Pt3Ti2S4Se6 (P3m1) (at p = 2 GPa) was studied in r2SCAN+D3(BJ), where its lattice constant a equals 3.592 Å, its lattice constant c equals 26.43 Å, its density equals 7.212 g/cm³, its mean distance to the nearest neighbour equals 2.464 Å, its shortest distance from Se to its first shell of neighbours equals 2.474 Å and its longest distance from Se to its first shell of neighbours equals 2.580 Å.

Within DFT (r2SCAN), PbNb5 (Cmmm) is found to have a density of states within about 0.2 eV of the Fermi level of 0.789 states/eV per atom, a shear modulus (Hill average) of 54.54 GPa, a Young's modulus (Hill average) of 147.3 GPa, a Poisson's ratio (Hill average) of 0.350, a longitudinal speed of sound in a polycrystal of 4.905 km/s and a transverse speed of sound in a polycrystal of 2.353 km/s.

Within DFT (r2SCAN), MoGe2 (P6222) (-1.5% biaxial strain in the (0001) plane) is found to have a strain normal to the (0001) plane of 0.983 %.

Within DFT (r2SCAN), AlInCu2S2TeSe (P1) is found to have a computed band gap of 0.95 eV.

Within DFT (PBEsol), HfCrF6 (I4/mmm) (at p = 6 GPa) is found to have a lattice constant a of 5.537 Å, a lattice constant c of 8.249 Å, a density of 4.523 g/cm³, a mean distance to the nearest neighbour of 1.945 Å, a shortest distance from Cr to its first shell of neighbours of 1.942 Å and a longest distance from Cr to its first shell of neighbours of 1.942 Å.

Within DFT (r2SCAN), Li4BaSb2 (R-3m) is found to have a hole mass (harmonic mean over directions) of 0.362 m_e.

Within HISS, SrMnPb (P4/nmm) (remark: not the ground state) is found to have a density of states within about 0.2 eV of the Fermi level of 0.163 states/eV per atom, a spin polarisation near the Fermi level of -36.84 % and a largest spin moment on one atom of 4.641 μB.

Rb2NaP (P63/mmc) was studied in SevenNet-0 (machine-learned potential), where its bulk modulus equals 14 GPa.

CdYbLi (P-6m2) (-3% uniaxial strain parallel to [11-20]) was studied in DFT (PBEsol), where its volume equals 23.8 Å³ per atom.

Within SOGGA11, C10H6O6 (C2/c) (at p = 3 GPa) is found to have a mean electron effective mass of 2.98 electron masses.

C12H12N2Te2 (P-1) (at p = 4 GPa) was studied in r2SCAN-L, where its computed smallest direct gap equals 1.223 eV.

Within DFT (PBEsol), SnNi4Sb (P4mm) is found to have a volume of 14.0 Å³ per atom.

Within DFT (PBEsol), LiNbO3-type SnZnO3 (+3.6% uniaxial strain parallel to [1-100]) is found to have a volume of 11.4 Å³ per atom.

CH3N3O2S (P-1) was studied in HSE06+D3, where its mean electron effective mass equals 4.53 electron masses.

Within MACE-MPA-0 (machine-learned potential), Ni9ScY2 (R-3m) (at p = 3 GPa) is found to have a volume of 13.9 Å³ per atom.

Within SevenNet-l3i5 (machine-learned potential), Ga5Hf3 (Pmmm) is found to have a shear modulus (Hill average) of 27.45 GPa, a Young's modulus (Hill average) of 75.83 GPa, a Poisson's ratio (Hill average) of 0.381, a longitudinal speed of sound in a polycrystal of 3.741 km/s, a transverse speed of sound in a polycrystal of 1.639 km/s and an elastic Debye temperature of 210.4 K.